DFT results

[PBEsol] HfO₂:Si (Pca2₁, Si on 6.25% of cation sites), single-domain (111) epitaxial film at +2% in-plane biaxial strain, single Hf₃₀Si₂O₆₄ SQS, 1 ∥ long axis, 3 ∥ polarization defined relative to the fluorite phase (remark: not checked against measurements; the polar phase is strongly distorted): elastic constant C11 = 225 GPa, elastic constant C22 = 337 GPa, elastic constant C33 = 339 GPa, elastic constant C23 = 111 GPa, elastic constant C13 = 51 GPa, elastic constant C12 = 90 GPa
[LDA] wz-AlN:Y (8.33 at.% of cations) with Y in unbroken [0001] columns, single-domain configuration, supercell of Al₄₄Y₄N₄₈, σ_ij = 0 for all components (remark: not checked against measurements): elastic constant C11 = 352 GPa, elastic constant C12 = 146 GPa, elastic constant C13 = 115 GPa, elastic constant C33 = 341 GPa, elastic constant C44 = 103 GPa
[HSE06] Al₀.₆₇Sc₀.₃₃N (wurtzite, anion-site occupancy: C 2.08%, O 2.08%), 0 GPa, Al₃₂Sc₁₆CN₄₆O quasirandom supercell, single configuration, one polar domain (remark: not checked against measurements): elastic constant C11 = 315 GPa, elastic constant C12 = 151 GPa, elastic constant C13 = 132 GPa, elastic constant C33 = 208 GPa, elastic constant C44 = 106 GPa
[r2SCAN] strontium-doped Hf₀.₅Zr₀.₅O₂ in the polar Pca2_1 phase, Sr on 3.12% of cation sites with compensating V_O on 1.56% of O sites, fully relaxed (zero stress), one Zr₁₆Hf₁₅SrO₆₃ SQS realization, single ferroelectric domain, Voigt axes 1 ∥ long lattice vector and 3 ∥ P counted from fluorite (remark: not checked against measurements): elastic constant C11 = 353 GPa, elastic constant C22 = 377 GPa, elastic constant C33 = 376 GPa, elastic constant C23 = 123 GPa, elastic constant C13 = 106 GPa, elastic constant C12 = 135 GPa
[LDA] wurtzite AlN doped with 33.3% Sc on the cation sites, (0001) film, ε_xx = ε_yy = -1%, single SQS cell (Al₃₂Sc₁₆N₄₈), single ferroelectric domain (remark: not checked against measurements): elastic constant C11 = 318 GPa, elastic constant C12 = 164 GPa, elastic constant C13 = 143 GPa, elastic constant C33 = 215 GPa, elastic constant C44 = 94 GPa
[r2SCAN+rVV10] wurtzite GaN with Lu on 8.33% of the cation sites, (0001) film at -2% biaxial strain, one quasi-random Ga44Lu4N48 cell, single domain (remark: not checked against measurements): elastic constant C11 = 358 GPa, elastic constant C12 = 162 GPa, elastic constant C13 = 119 GPa, elastic constant C33 = 385 GPa, elastic constant C44 = 82 GPa
[r2SCAN+rVV10] Hf₀.₅Zr₀.₅O₂:(Y,Ta) in the polar Pca2₁ phase, on 6.25% and 6.25% of cation sites respectively, single-domain (001) epitaxial film at +2% in-plane biaxial strain, single Hf₁₄Zr₁₄Y₂Ta₂O₆₄ SQS, 1 ∥ long axis, 3 ∥ polarization defined relative to the fluorite phase (remark: not checked against measurements): elastic constant C11 = 234 GPa, elastic constant C22 = 362 GPa, elastic constant C33 = 347 GPa, elastic constant C23 = 106 GPa, elastic constant C13 = 63 GPa, elastic constant C12 = 68 GPa
[LDA] Hf₀.₅Zr₀.₅O₂:(Ge,Ti) in the polar Pca2₁ phase, on 3.12% and 3.12% of cation sites respectively, fully relaxed (zero stress), one Hf₁₅Zr₁₅GeTiO₆₄ SQS realization, single ferroelectric domain, Voigt axes 1 ∥ long lattice vector and 3 ∥ P counted from fluorite (remark: not checked against measurements): elastic constant C11 = 375 GPa, elastic constant C22 = 395 GPa, elastic constant C33 = 386 GPa, elastic constant C23 = 133 GPa, elastic constant C13 = 117 GPa, elastic constant C12 = 148 GPa